First-principles data

When the Al/o-ZrO$_2$/Al stack in short circuit ((001)-oriented Pca2_1 film, (110)-oriented metal) (8 cation planes thick, fcc Al strained to fit the film, abrupt single-domain model, polarization counted from cubic fluorite, polarized from bottom to top, with one O moved from the film's outermost layer into the electrode at the bottom interface, one per 80 Å², neutral cell) is calculated with PBEsol with a finer k-mesh on r²SCAN+rVV10 geometries (remark: the same calculation in r2SCAN+rVV10 missed its lab check; the electrode is strained by up to 6.5%; an electrode reconstructed), the energy with that O displaced into the electrode, relative to leaving it in place is 0.86 eV.
When a Pca2_1 HfO$_2$(001) ferroelectric capacitor with RhAl(110) top and bottom electrodes in short circuit (8 cation planes thick, CsCl-type RhAl strained to fit the film, abrupt single-domain model, polarization counted from cubic fluorite, polarized from bottom to top, with one O moved from the film's outermost layer into the electrode at the top interface, one per 79 Å², neutral cell) is calculated with r²SCAN+rVV10 (remark: this method missed its lab check; an electrode reconstructed), the energy with that O displaced into the electrode, relative to leaving it in place is 2.89 eV.
We ran RPBE on r²SCAN+rVV10 geometries on a Pca2_1 ZrO$_2$(001) ferroelectric capacitor with RuAl(110) top and bottom electrodes in short circuit (8 cation planes thick, CsCl-type RuAl strained to fit the film, abrupt single-domain model, polarization counted from cubic fluorite, polarized from bottom to top, with one O moved from the film's outermost layer into the electrode at the bottom interface, one per 80 Å², neutral cell) (remark: the same calculation in r2SCAN+rVV10 missed its lab check) and found that its energy with that O displaced into the electrode, relative to leaving it in place is 2.49 eV.
When a shorted capacitor of polar (Pca21) Hf0.5Zr0.5O2 (001) between ZrN(001) electrodes (8 cation planes thick, ordered alloy, rock-salt ZrN strained to fit the film, abrupt single-domain model, polarization counted from cubic fluorite, polarized from bottom to top, with one O moved from the film's outermost layer into the electrode at the bottom interface, one per 53 Å², neutral cell) is calculated with RPBE on r²SCAN+rVV10 geometries (remark: the same calculation in r2SCAN+rVV10 missed its lab check; the defect may be spread over several sites; includes a slide or shear of the stack; includes the electrode's rearranging), the energy with that O displaced into the electrode, relative to leaving it in place is 3.47 eV.
We ran LDA on r²SCAN+rVV10 geometries on a ferroelectric Pca2_1 HfO$_2$(001) film sandwiched between O-terminated RuO$_2$(100) electrodes under short-circuit conditions (8 cation planes thick, rutile RuO2 strained to fit the film, abrupt single-domain model, polarization counted from cubic fluorite, polarized from bottom to top, with one O moved from the film's outermost layer into the electrode at the bottom interface, one per 79 Å², neutral cell) (remark: the same calculation in r2SCAN+rVV10 missed its lab check; an electrode reconstructed) and found that its energy with that O displaced into the electrode, relative to leaving it in place is 3.81 eV.
When a Pca2_1 ZrO$_2$(001) ferroelectric capacitor with CoAl(110) top and bottom electrodes in short circuit (8 cation planes thick, CsCl-type CoAl strained to fit the film, abrupt single-domain model, polarization counted from cubic fluorite, polarized from bottom to top, with one O moved from the film's outermost layer into the electrode at the top interface, one per 80 Å², neutral cell) is calculated with r²SCAN+rVV10 (remark: this method missed its lab check; the electrode is strained by up to 6.5%), the energy with that O displaced into the electrode, relative to leaving it in place is 2.55 eV.